DFT results

amorphous Al0.51Ti0.29La0.2O1.65 was studied in DFT (r2SCAN) (remark: a learned potential made the glass), where its static relative permittivity equals 16.270.
Within DFT (r2SCAN), amorphous In0.57Hf0.24Zn0.12Ga0.07O1.56 (remark: a learned potential made the glass) is found to have a static relative permittivity of 17.805.